DFT results

| formula | symmetry | case | functional | result |
|---|---|---|---|---|
| ZrGe2N4 | R3m | Fe substituting for Ge (3-fold site), 1 in 8 | HLE17 | net spin magnetic moment per cell 4 μ_B; largest atomic spin magnetic moment 3.430 μ_B |
| (11-20)-oriented In2AuCoSb2 surface | R-3m, #166 | film thickness 8.9 Å | HSE06 | average DOS within approximately ±0.2 eV of the Fermi level 0.366 states/eV per atom |